DFT results

r²SCAN run on tetragonal Bi2 Br1 Lu1 O4 (#123) finished: vibrational frequency with the highest IR intensity = 264 cm^-1, highest infrared intensity among the vibrational modes = 4231 km/mol, total infrared absorption intensity = 6789 km/mol, highest infrared-active longitudinal optical mode frequency = 548 cm^-1
r2SCAN+U run on triclinic vanadium(IV) oxide (#2) (remark: without LO-TO splitting) finished: highest Γ-point phonon frequency = 854 cm^-1 [expt.: VO2 (low-temperature phase, P21/c): highest zone-centre phonon 710 cm⁻¹ (infrared-active, E perpendicular to a_m, infrared spectroscopy)]
r²SCAN run on orthorhombic C12H6N2O4Pb (#31) (remark: signs depend on the cell's orientation) finished: NLO coefficient d33 = 3.92 pm/V, NLO coefficient d31 = -2.35 pm/V, NLO coefficient d32 = -1.49 pm/V
r²SCAN run on B2 YIr finished: phonon band center = 129 cm^-1, Debye temperature θ_D from the average phonon frequency = 248 K, largest frequency gap in the phonon band structure = 0 cm^-1, zero-point energy (ZPE) = 24.0 meV/atom, specific heat capacity at constant volume c_V (T = 298 K) = 0.171 J/(g K)
r²SCAN run on luzonite Ga0.75Al0.25As (#215) finished: square of the largest thickness-shear coupling factor k = 0.6 %, maximum effective transverse piezoelectric coefficient e_31,f = 0.19 C/m2, maximum piezoelectric energy-harvesting figure of merit (FOM) = 0.3 GPa
r²SCAN run on AcTiAsO2 (Cmcm) finished: Ac-projected mean phonon frequency = 105 cm^-1, Ti-projected mean phonon frequency = 209 cm^-1, As-projected mean phonon frequency = 160 cm^-1, O-projected mean phonon frequency = 375 cm^-1
HSE06 + spin-orbit coupling run on trigonal ordered Ba0.5Ca0.5AgP (#164) finished: σ_aa/τ at zero doping and T = 300 K = 6.7e-05 ×10¹⁸ per Ω m s, σ_aa/τ at zero doping and T = 600 K = 0.046 ×10¹⁸ per Ω m s, σ_aa/τ at zero doping and T = 900 K = 0.53 ×10¹⁸ per Ω m s, undoped conductivity σ along lattice vector c divided by scattering time τ at 300 K = 2.1e-05 ×10¹⁸ per Ω m s, undoped conductivity σ along lattice vector c divided by scattering time τ at 600 K = 0.013 ×10¹⁸ per Ω m s, undoped conductivity σ along lattice vector c divided by scattering time τ at 900 K = 0.13 ×10¹⁸ per Ω m s
r2SCAN + spin-orbit coupling run on orthorhombic Au2 Cs2 S4 Sn1 (#70), mobile electrons finished: largest ratio of power factor to scattering time at 300 K with a thermopower of at least 100 μV/K in magnitude = 2.6 ×10¹⁰ W/(m K² s), largest ratio of power factor to scattering time at 600 K with a thermopower of at least 100 μV/K in magnitude = 9.7 ×10¹⁰ W/(m K² s)